DFT-r2SCAN run on intermetallic MoCrIr₆ (space group #123), uniaxial strain ε = -4.5% along [100] finished: magnetic moment = 0.27 μB/atom
DFT-PBEsol run on Sc2AsSb (space group R-3m), -0.75% biaxial strain in the (10-10) plane finished: calculated band gap = 0.00 eV
vdW-DF2 run on Y8ON (space group C2) finished: calculated band gap = 0.00 eV
r2SCANh run on PbCO3 (space group Pmmn) finished: calculated band gap = 4.62 eV [measured: PbCO3 (Pnma): band gap = 4.4 eV]
evGW@r2SCAN run on InNbO4 (space group P2/c), +1.5% uniaxial strain along [010], other dimensions held finished: calculated smallest direct gap = 5.464 eV, median energy of the optical transitions = 9.463 eV
DFT-r2SCAN run on Tl₂TeCl₄I₂ (space group #87) finished: bulk modulus = 14 GPa
DFT (LDA) run on tetragonal perovskite strontium zirconium trioxide, at p = 3 GPa finished: electron effective mass = 0.70 m_e
DFT (LDA) run on LuAgOSe (space group #129) finished: formation energy = -2.02 eV/atom